Computed values

Task: estimate the r²SCAN result for a Zn atom (bonded to 4 O at 1.88 to 2.11 Å) in amorphous InGaZnO4 (cooled at 270 K/ps) (defect-free, quenched sample 7) (remark: such values missed their lab check; a learned potential made the glass).
Answer: quadrupole coupling C_Q of ⁶⁷Zn 24.4 MHz and field-gradient asymmetry η 0.68